V4AlC3 MAX phase: theory against experiment

Lattice constant a: calculated: DFT (PBE) 2.922 Å | experiment: 2.93 Å
Density: calculated: DFT (PBE) 5.239 g/cm³; DFT (r2SCAN) 5.33 g/cm³; OFR2 5.35 g/cm³ | experiment: 5.16 g/cm³ (theoretical density from lattice parameters)
Lattice constant c: calculated: DFT (PBE) 22.79 Å | experiment: 22.74 Å